Calculations on the reaction O-HfCl(OH)2* + H2O → O-Hf(OH)3* + HCl (co-reactant's ligand exchange; following O-H* + HfCl4 → O-HfCl3* + HCl and then O-HfCl3* + H2O → O-HfCl2(OH)* + HCl and then O-HfCl2(OH)* + H2O → O-HfCl(OH)2* + HCl; the grafted Hf is bonded to one O and one OH of the surface) on α-cristobalite SiO2(101) with 4.9 single silanols per nm² (1.63 nm² cell) with r2SCAN+rVV10 yield a Hf-O internuclear distance across the new bond in the optimized product structure of 1.91 angstrom.